Simulation summary

At the GGA-PBEsol level, Mg$_{3}$Zn$_{3}$S$_{4}$Se$_{2}$ in Cm shows a volume of 18.9 Å³ per atom.